{"formula": "Mo-Ag compound Mo3Ag2", "sg": "C2/m, monoclinic", "xc": "rev-vdW-DF2", "remark": "doubtful: it includes the strain energy of another functional's geometry", "formation energy [eV/atom]": 0.50}
{"formula": "BaPb3S4O12", "sg": "Pm", "xc": "optB88-vdW", "remark": "doubtful: it includes the strain energy of another functional's geometry", "formation energy [eV/atom]": -1.76}
{"formula": "Cu2SeO5", "sg": "C2/m, monoclinic", "xc": "PBE", "formation energy [eV/atom]": -0.54}
{"formula": "lead hafnium titanium oxide (Pb2HfTiO6)", "sg": "I4/m, tetragonal", "xc": "PBEsol", "remark": "doubtful: it includes the strain energy of another functional's geometry", "formation energy [eV/atom]": -2.44}
{"formula": "Ga2Al3As3Sb2", "sg": "Cm, monoclinic", "xc": "PET-OMAD-S (machine-learned potential)", "formation energy [eV/atom]": -0.24}
{"formula": "SnGeSeTe", "sg": "R3m, rhombohedral", "xc": "PBE", "remark": "doubtful: it includes the strain energy of another functional's geometry", "formation energy [eV/atom]": -0.24}
{"formula": "ScBiSb2Se2Te4", "case": "two-dimensional (2D) nanosheet", "xc": "PBE", "formation energy [eV/atom]": -0.49}
{"formula": "bismuth aluminum oxide (BiAlO3)", "sg": "I4/mcm, tetragonal", "xc": "SevenNet-0 (machine-learned potential)", "formation energy [eV/atom]": -2.09}
{"formula": "Re3MoS3Se2Te3", "sg": "Cm, monoclinic", "xc": "PBE+D3(BJ)", "formation energy [eV/atom]": -0.29}
{"formula": "In2Ga2P2SbAs", "sg": "Pm, monoclinic", "xc": "r2SCAN", "formation energy [eV/atom]": -0.34}
{"formula": "CoNiSi4", "sg": "R-3m", "xc": "MACE-MPA-0 (machine-learned potential)", "formation energy [eV/atom]": -0.44}
{"formula": "Ru-Cu-Al compound Ru2CuAl", "sg": "Pmn21, orthorhombic", "xc": "PBEsol", "formation energy [eV/atom]": -0.08}
{"formula": "magnesium cobalt fluoride (MgCoF4)", "sg": "Cmmm, orthorhombic", "xc": "PBEsol", "formation energy [eV/atom]": -2.55}
{"formula": "Pd-Cd compound PdCd3", "sg": "Pm-3m, cubic", "xc": "PBE", "remark": "doubtful: it includes the strain energy of another functional's geometry", "formation energy [eV/atom]": -0.20}
{"formula": "Al2NP", "sg": "P3m1, trigonal", "xc": "PBE+D3(BJ)", "remark": "doubtful: it includes the strain energy of another functional's geometry", "formation energy [eV/atom]": -0.68}
{"formula": "Ga4As2BrCl", "sg": "Pm, monoclinic", "xc": "LDA", "formation energy [eV/atom]": -0.32}